compound & space group & case & theory & remark & result \\
\hline
LaAuGe & P-6m2 & - & DFT-PBEsol & - & near-Fermi-level density of states (DOS, window half-width ≈ 0.2 eV) 0.703 states/eV per atom; Fermi-surface average of v_F 3.171 10⁵ m/s \\
L1₂-ordered Pt₃Ag & - & (311) surface, slab thickness = 7.1 Å & DFT-r2SCAN & - & work function Φ 5.24 eV \\
TaSn₃S₄Se₄ & Pm, monoclinic & Cl dopant on a Se site (site 1 of 3), on 1 of 8 sublattice sites & r²SCAN+D3(BJ) & - & energy of substitution -0.95 eV \\
SrCoSi & P4/nmm, tetragonal & (100) surface, slab thickness = 7.7 Å & DFT-r2SCAN & - & work function Φ 3.24 eV \\
MgTaIr₂ & P4/mmm, tetragonal & - & DFT-PBEsol & - & near-Fermi-level density of states (DOS, window half-width ≈ 0.4 eV) 0.568 states/eV per atom \\
sodium cyanamide & C2/m, monoclinic & (010) surface, slab thickness = 14.8 Å & DFT-HSE06 & - & theoretical bandgap energy 3.90 eV \\
Ba₃In₂Ge₂ & Immm, orthorhombic & (100) surface, slab thickness = 6.7 Å & DFT-r2SCAN & - & near-Fermi-level density of states (DOS, window half-width ≈ 0.2 eV) 0.663 states/eV per atom \\
SrAu₂SnSe₄ & I222, orthorhombic & (010) surface, slab thickness = 15.8 Å & SOGGA & doubtful: it includes the strain energy of another functional's geometry & E_surf 0.37 J/m2 \\